{"compound": "LiAcBi", "space_group": "#129", "system": "(001) surface plane", "method": "r²SCAN", "adsorption energy of whole CH4 in r2SCAN [eV]": -0.10}
{"compound": "HfSe2", "space_group": "Fd-3m", "system": "(100) surface", "method": "r²SCAN", "adsorption energy of whole CH4 in r2SCAN [eV]": -0.14}
{"compound": "CuGaTeS", "space_group": "#9", "system": "(010) surface plane", "method": "r²SCAN", "adsorption energy of whole CH4 in r2SCAN [eV]": -0.08}
{"compound": "ScB4", "space_group": "#127", "system": "(221) surface plane", "method": "r²SCAN", "adsorption energy of whole CH4 in r2SCAN [eV]": -0.19}
{"compound": "LaMg4Sn2", "space_group": "#136", "system": "(221) surface plane", "method": "r²SCAN", "adsorption energy of whole CH4 in r2SCAN [eV]": -0.27}
{"compound": "Ti3Ga4", "space_group": "#10", "system": "(11-3) surface plane", "method": "r²SCAN", "adsorption energy of whole CH4 in r2SCAN [eV]": -0.10}
{"compound": "zinc-blende cadmium telluride", "space_group": "#216", "system": "(110) surface plane", "method": "r²SCAN", "adsorption energy of whole CH4 in r2SCAN [eV]": -0.10}
{"compound": "ordered CuIn0.5Ga0.5S2", "space_group": "#121", "system": "(001) surface plane", "method": "r²SCAN", "adsorption energy of whole CH4 in r2SCAN [eV]": -0.07}